Computed values

Q: What does r²SCAN give for nickel monoboride (NiB) (space group P63/mmc)?
A: The density is 6.873 g/cm3, the mean distance to the closest neighbouring atom is 1.925 Å, the cell parameter a is 3.345 Å, the lattice parameter c is 3.466 Å and the average distance from the Ni site to its 6 nearest neighbors is 2.117 Å.
As measured, NiB (CrB type, Cmcm) has a density of 7.13 g/cm³.

Task: estimate the r²SCAN result for Au2CdGeS2Se2 (space group C2).
Answer: density 6.512 g/cm3, mean distance to the closest neighbouring atom 2.367 Å, cell parameter a 11.50 Å, cell length b 6.632 Å, lattice parameter c 6.476 Å and conventional unit cell angle β 124.2 °